First-principles data

Within RPBE//rev-vdW-DF2, CHOH adsorbate on Rh(111) with a preadsorbed Me-amd density of 2.5 nm⁻² (1.57 nm² cell, Me-amd: N,N'-dimethylacetamidinate) (remark: the same calculation in rev-vdW-DF2 missed its lab check on clean surfaces; the clean surface's cell may differ in width) is found to have a shift in adsorption energy vs. the clean surface (positive if weaker) of 0.08 eV.
Within RPBE//rev-vdW-DF2, OH adsorbed on Mo(110) precovered with 2.3 acac per nm² (1.75 nm² cell, acac: acetylacetonate) (remark: the same calculation in rev-vdW-DF2 missed its lab check on clean surfaces; the layer rearranges into a lower form than its reference; the clean surface's cell may differ in width) is found to have a shift in adsorption energy vs. the clean surface (positive if weaker) of 0.25 eV.
chd adsorbed on Ru(0001) precovered with 1.3 hfac per nm² (1.59 nm² cell, chd: 1,3-cyclohexadiene, hfac: hexafluoroacetylacetonate) was studied in optB88-vdW//rev-vdW-DF2 (remark: the same calculation in rev-vdW-DF2 missed its lab check on clean surfaces; the clean surface's cell may differ in width), where its shift in adsorption energy vs. the clean surface (positive if weaker) equals -0.34 eV.
(CH3)3CNH2 adsorbed on a (111) iridium surface already carrying 3.1 acetylacetonate groups per square nanometer (1.61 nm² cell, acac: acetylacetonate) was studied in RPBE//rev-vdW-DF2 (remark: the same calculation in rev-vdW-DF2 missed its lab check on clean surfaces; the layer rearranges into a higher form than its reference, and a lower one may exist; the layer has a lower arrangement that the search missed; the search may have missed a lower arrangement of the layer; the clean surface's cell may differ in width), where its shift in adsorption energy vs. the clean surface (positive if weaker) equals 2.55 eV.
Within r²SCAN+rVV10//rev-vdW-DF2, SiH2Cl2 adsorption on NiSi(111) terminated by both Ni and Si, bearing 1.9 preadsorbed ethylcyclopentadienyl ligands per nm² (surface cell area 1.54 nm²) (remark: the same calculation in rev-vdW-DF2 missed its lab check on clean surfaces; an adsorbed state may be short-lived; the clean surface's cell may differ in width) is found to have a shift in adsorption energy vs. the clean surface (positive if weaker) of -0.06 eV.
Si2Cl6 adsorption on CoSi(100) terminated by both Co and Si, bearing 1.9 preadsorbed ethylcyclopentadienyl ligands per nm² (surface cell area 1.56 nm²) was studied in r²SCAN+rVV10//rev-vdW-DF2 (remark: the same calculation in rev-vdW-DF2 missed its lab check on clean surfaces; an adsorbed state may be short-lived; the slab's lower magnetic state isn't used; the clean surface's cell may differ in width), where its shift in adsorption energy vs. the clean surface (positive if weaker) equals 0.38 eV.